Computed values

a-Al2O3 with an OH site density of 7.2 sites/nm², dicarbonyl(methylcyclopentadienyl)(nitrosyl)molybdenum adsorbed on a full inhibitor layer of acetic acid (bound by AcOH + OH* → C2H3O2* + H2O; 5.4 per nm²), less one molecule per cell,, 1.11 nm² of surface per supercell by r²SCAN+rVV10 (remark: one patch of a glass that a learned potential made; the reference layer relaxed to a lower form; the slab has a lower form) → shortest distance from the molecule's H to an inhibitor's O 2.27 angstrom, Mo height of the precursor above the pristine layer's top heavy atom 0.1 angstrom, net Bader charge of the adsorbed molecule 0.00 e
amorphous Si3N4 with 4.3 NH2 and 4.3 NH per nm², bis(tert-butylimido)bis(dimethylamido)molybdenum adsorbed on a full inhibitor layer of acetylacetone (enol) (bound by Hacac + NH2* → C5H7O2* + NH3; 3.4 per nm²), 1.16 nm² cell by r²SCAN+rVV10 (remark: crowded by its periodic images; one patch of a glass that a learned potential made; the slab has a lower form) → shortest distance from the molecule's H to an inhibitor's O 2.44 angstrom, Mo height of the precursor above the pristine layer's top heavy atom 2.9 angstrom, net Bader charge of the adsorbed molecule 0.01 e
a-SiO2 with an OH site density of 4.1 sites/nm², tricarbonyl(trimethylenemethane)ruthenium adsorbed on a full inhibitor layer of CF3COOH (bound by CF3COOH + OH* → C2O2F3* + H2O; 3.4 per nm²), 1.45 nm² of surface per supercell by r²SCAN+rVV10 (remark: one patch of a glass that a learned potential made; the slab has a lower form) → shortest distance from the molecule's H to an inhibitor's O 2.29 angstrom, Ru height of the precursor above the pristine layer's top heavy atom 0.1 angstrom, net Bader charge of the adsorbed molecule 0.03 e
bare molybdenum(110), bis(ethylbenzene)molybdenum adsorbed on a full inhibitor layer of acetic acid (bound by AcOH → C2H3O* + O* + ½ H2; 3.9 per nm²), less one molecule per cell,, 1.54 nm² of surface per supercell by r²SCAN+rVV10 (remark: the adsorbed precursor is ionized, so this holds only at about one per cell) → shortest distance from the molecule's H to an inhibitor's O 2.16 angstrom, Mo height of the precursor above the pristine layer's top heavy atom 2.0 angstrom, net Bader charge of the adsorbed molecule 0.44 e